DFT results

(2×2) phase of fcc-site O on Ir(111) at 1/4 ML coverage, Cl atom (bonded to In) of intact adsorbed InCl3, coverage 0.98 per nm² / r2SCAN on r2SCAN+rVV10 geometries (remark: partly dissociated, with a bond stretched by over 18%) / Q_Bader of Cl (ground state) -0.52 e / Bader charge of Cl with the core hole (hole charge included) 0.07 e / core-hole-induced increase in the adsorbate's Bader electron count (overestimates CT) 0.70
hydroxylated monoclinic HfO2(-111) surface (2.3 terminal OH/nm², 2.3 bridging OH/nm²), Cl atom (in Cl5W; bonded to W, and to Hf of the surface) of reacted WCl6 (split into Cl5W (on Hf and O) and Cl (on Hf)), coverage 0.76 per nm² / r2SCAN on r2SCAN+rVV10 geometries (remark: other products may be lower) / Q_Bader of Cl (ground state) -0.59 e / Bader charge of Cl with the core hole (hole charge included) 0.03 e / core-hole-induced increase in the adsorbate's Bader electron count (overestimates CT) 0.15
OH/H-terminated Si0.5Ge0.5(100) (OH on Si and H on Ge of each dimer, alternating sides along the row), Cl atom (in Cl3Ti; bonded to Ti; accepting an H bond from O; one of 3 alike) of the adsorbed product of the step O-H* + TiCl4 → O-TiCl3* + HCl, coverage 0.82 per nm² / r2SCAN on r2SCAN+rVV10 geometries (remark: one random arrangement of the alloy; the product may have lower forms) / Q_Bader of Cl (ground state) -0.56 e / difference between the highest and lowest initial-state Cl 2p3/2 shifts of like atoms 0.17 eV
hydroxylated h-La2O3(0001) with 10.0 OH nm⁻², Cl atom (in AlCl; bonded to Al) of the adsorbed product of the step O-H* + O-AlMeCl* → (O)2AlCl* + CH4 (earlier: AlMe2Cl monomer binds at O-H and loses Me as CH4), coverage 0.83 per nm² / r2SCAN on r2SCAN+rVV10 geometries (remark: one of several forms of this termination; the surface is metastable, as it has a lower form; the product may have lower forms) / Q_Bader of Cl (ground state) -0.85 e